Calculated properties

compound, system, theory, remark, result
cubic gallium monophosphide, "N_P–S_P center, spin-1/2 center with charge 0, near-Cs symmetry", HSE06 hybrid DFT, this charge is never the stable one, net spin on all the Ga atoms 0.55 electrons; net spin on all the N atoms 0.10 electrons; net spin on all the P atoms 0.30 electrons; net spin on all the S atoms 0.06 electrons
the gas-phase dissociative electron attachment e⁻ + ZnH(OSiMe3) → ZnH⁻ + OSiMe3, -, CCSD(T)//ωB97X-D3(BJ), not checked against measurements, thermochemical threshold energy at 0 K 4.03 eV